First-principles data

r2SCAN meta-GGA run on Zn2PCl2 (C2/m, #12) finished: E_f = -0.88 eV atom⁻¹
r2SCAN meta-GGA run on ZnCaOS (P63mc, #186) finished: E_f = -2.10 eV atom⁻¹
DFT-LDA run on AlInSc2N4 (R-3m, #166) finished: E_f = -1.48 eV atom⁻¹
rMS-RPBEl run on CdNa4N2 (R-3m, #166) (remark: doubtful: it includes the strain energy of another functional's geometry) finished: E_f = 0.28 eV atom⁻¹
DFT-LDA run on wurtzite CdO (remark: doubtful: it includes the strain energy of another functional's geometry) finished: E_f = -1.16 eV atom⁻¹ [experimental value: CdO (monteponite, Fm-3m): formation enthalpy = -258.35 kJ/mol]
RPA@r2SCAN run on ZrHfS3Te (P3m1, #156) (remark: doubtful: it includes the strain energy of another functional's geometry) finished: E_f = -1.57 eV atom⁻¹
r2SCAN meta-GGA run on Na4RbCs3Se2Te2 (I4mm, #107) finished: E_f = -1.27 eV atom⁻¹
SevenNet-l3i5 (machine-learned potential) run on BaGeTeO6 (P-6c2, #188) finished: E_f = -1.80 eV atom⁻¹
r2SCAN meta-GGA run on CdCsP (P63/mmc, #194) finished: E_f = -0.46 eV atom⁻¹
r2SCAN meta-GGA run on Be2Li3NaTe3S (Cm, #8) finished: E_f = -0.92 eV atom⁻¹
r2SCAN+rVV10 run on Zr2Lu2O7 (C2/m, #12) (remark: doubtful: it includes the strain energy of another functional's geometry) finished: E_f = -3.76 eV atom⁻¹
r2SCAN+rVV10 run on PdPbS4 (C2/m) finished: E_f = -0.26 eV atom⁻¹
DFT (PBEsol) run on TlLaSSe (P-6m2, #187) finished: E_f = -1.44 eV atom⁻¹
HSE06 hybrid DFT run on InB4NSb4 (R3m, #160) finished: E_f = 0.23 eV atom⁻¹
PET-OMat-S (machine-learned potential) run on AlCuNiTi (P63mc, #186) finished: E_f = -0.42 eV atom⁻¹
DFT (PBEsol) run on Mg2B (P-3m1, #164) finished: E_f = -0.05 eV atom⁻¹
RPA@r2SCAN run on TiSnO (P3m1) (remark: doubtful: it includes the strain energy of another functional's geometry) finished: E_f = -1.50 eV atom⁻¹
mBEEF run on Ru3WGe4 (R3, #146) finished: E_f = -0.21 eV atom⁻¹
vdW-DF3-opt1 run on TiAg2Cl6 (R-3, #148) finished: E_f = -1.23 eV atom⁻¹
DFT (PBEsol) run on InCu2AgS4 (I-42m, #121) finished: E_f = -0.31 eV atom⁻¹
vdW-DF2 run on Co3WMo2V3Ti3 (Imm2, #44) finished: E_f = -0.18 eV atom⁻¹
optB86b-vdW run on SrBa3Br4I4 (I4mm, #107) (remark: doubtful: it includes the strain energy of another functional's geometry) finished: E_f = -2.37 eV atom⁻¹
SevenNet-0 (machine-learned potential) run on NiLaAs (I41md, #109) finished: E_f = -1.09 eV atom⁻¹
OFR2 run on Ga2Cr (P6/mmm, #191) finished: E_f = 0.15 eV atom⁻¹
DFT-LDA run on SnMg4GeO8 (P3m1, #156) (remark: doubtful: it includes the strain energy of another functional's geometry) finished: E_f = -2.53 eV atom⁻¹
r2SCAN meta-GGA run on InAlGa2O6 (Cm) finished: E_f = -2.29 eV atom⁻¹
MACE-MPA-0 (machine-learned potential) run on Mg5Sr (P6/mmm, #191) finished: E_f = 0.01 eV atom⁻¹
BEEF-vdW run on Sn2NbTiAs2 (P4mm, #99) finished: E_f = -0.12 eV atom⁻¹
r2SCAN meta-GGA run on AlAgTe2 (P-4m2, #115) finished: E_f = -0.41 eV atom⁻¹
DFT-LDA run on TaWSi2 (Amm2) finished: E_f = -0.26 eV atom⁻¹
PET-OMat-S (machine-learned potential) run on Ga2MoVHf2 (P-4m2, #115) finished: E_f = -0.36 eV atom⁻¹
HSE06 hybrid DFT run on Au2AgIn (P4/mmm) finished: E_f = -0.15 eV atom⁻¹